DFT results

With r²SCAN+rVV10, we obtain for FrSnAs (#186) a minimum tin–arsenic bond distance d_min of 2.75 Å and a minimum francium–arsenic bond distance d_min of 3.59 Å. With r²SCAN+rVV10, we obtain for Tl2HgReCl8 (P-1) a minimum mercury–chlorine bond distance d_min of 2.30 Å, a minimum rhenium–chlorine bond distance d_min of 2.36 Å and a minimum thallium–chlorine bond distance d_min of 3.11 Å. With r²SCAN+U, we obtain for K2LiCoF6 (#71) a minimum cobalt–fluorine bond distance d_min of 1.91 Å, a minimum lithium–fluorine bond distance d_min of 2.04 Å and a minimum potassium–fluorine bond distance d_min of 2.79 Å. With r²SCAN, we obtain for SrPd(PO4)2 (#147) a minimum phosphorus–oxygen bond distance d_min of 1.51 Å, a minimum palladium–oxygen bond distance d_min of 1.98 Å and a minimum strontium–oxygen bond distance d_min of 2.78 Å. With r²SCAN+rVV10, we obtain for C6H16Cu2F4N2O6P2 (#14) a minimum nitrogen–hydrogen bond distance d_min of 1.03 Å, a minimum hydrogen–carbon bond distance d_min of 1.09 Å, a minimum phosphorus–oxygen bond distance d_min of 1.51 Å, a minimum phosphorus–fluorine bond distance d_min of 1.58 Å, a minimum hydrogen–fluorine bond distance d_min of 1.66 Å and a minimum copper–fluorine bond distance d_min of 1.91 Å. With r²SCAN, we obtain for La8MgCo4 (C2/m) a minimum lanthanum–cobalt bond distance d_min of 2.64 Å and a minimum lanthanum–magnesium bond distance d_min of 3.82 Å. With r²SCAN, we obtain for AgNpTiS4 (#74) a minimum titanium–sulfur bond distance d_min of 2.45 Å, a minimum silver–sulfur bond distance d_min of 2.55 Å and a minimum neptunium–sulfur bond distance d_min of 2.72 Å. Calculations on Ti4CAs2P (#164) with r²SCAN yield a minimum titanium–carbon bond distance d_min of 2.24 Å, a minimum titanium–phosphorus bond distance d_min of 2.41 Å and a minimum titanium–arsenic bond distance d_min of 2.58 Å.